formula; symmetry; system; functional; remark; result
AuAg14Bi; Amm2; neutral antisite Bi on the Ag sublattice (site 5 of 7), 32 atoms per supercell; DFT (r2SCAN); -; electronic DOS in a window of about ±0.4 eV centered on the Fermi energy 0.256 states/eV per atom
TiCoSi; P-62m; Bi substituting for Co, 1 in 9; mBEEF; -; electronic DOS in a window of about ±0.4 eV centered on the Fermi energy 0.630 states/eV per atom
CaLa2HfO6 (010) surface; P21/c; slab thickness = 11.9 Å; HISS+SOC; -; computed band gap Eg 5.1 eV
CuSiO3; Pmma; Fe substituting for Cu, 1 in 8; rVV10; "not the ground state; doubtful: the cell isn't fully relaxed"; substitutional energy -0.5 eV
Ca4Au5Si3; Cm; neutral Ca vacancy (next to 7 Au, 4 Ca and 5 Si), 36-atom cell; optB88-vdW; doubtful: the average over energy may be far from the value at the Fermi level itself, and can even change the other way; electronic DOS in a window of about ±0.4 eV centered on the Fermi energy 0.364 states/eV per atom
Hf4TaSSe9; P1; neutral vacant Hf site (site 2 of 4), 30 atoms per supercell; r2SCAN+D3(BJ); doubtful: the cell, or its vacuum, may be too small for this result; "average nearest-neighbor outward relaxation at the defect site 0.115 angstrom; max. displacement of host atoms 0.675 angstrom"
Li2CuO2; C2/m; -; DFT (r2SCAN); doubtful; computed maximum gap around the Fermi energy 1.255 eV
Ag2ZnF5; Cmcm; -; DFT (r2SCAN); -; "cell length a 4.312 angstrom; lattice parameter b 10.78 angstrom; c-axis lattice parameter 10.61 angstrom; density 5.065 g/cm³; ⟨dNN⟩ 2.065 angstrom; minimum interatomic distance 1.923 angstrom"
211 MAX phase Ta2AlC (10-10) surface; -; slab thickness = 13.3 Å; DFT-PBEsol; -; electronic DOS in a window of about ±0.2 eV centered on the Fermi energy 0.468 states/eV per atom
ordered Zr1.5Ti0.5CoGe; Pm; -; DFT (r2SCAN); -; electronic DOS in a window of about ±0.4 eV centered on the Fermi energy 0.772 states/eV per atom
Y2PtZn3; Pmm2; -; DFT-PBEsol; -; electronic DOS in a window of about ±0.4 eV centered on the Fermi energy 0.635 states/eV per atom
Zr4S5SeTe2; Pm; sheet, 2 layers; DFT (LDA); doubtful; work function Φ 5.4 eV
ordered Cd0.25Zn0.75Se0.5Te0.5; P3m1; Sb-on-Te substitution (next to 3 Cd and 1 Zn), 12.5% Sb-doped; DFT (LDA); doubtful: the moment doesn't fit the electron count, so bands are partly filled on this k-mesh; "total magnetic moment per cell 0.666 μ_B; largest single-site spin moment (m_max) 0.313 μ_B"
LiZnSc4Ni2; P4/mmm; -; PBEsol+DMFT; -; "max. long-lived d moment (PM state) 0.065 μ_B; maximum equal-time d-shell moment 1.026 μ_B; quasiparticle mass enhancement 1.066"
Zr2Mo2C3; R3m; neutral vacant Mo site (3-fold site), 28-atom cell, chemical potentials of the pure elements; r2SCAN+D3(BJ)-ATM; -; ΔEf 2.7 eV
TaWO4 (100) surface; Pmn21; slab thickness = 6.9 Å; DFT (r2SCAN); -; work function Φ 3.6 eV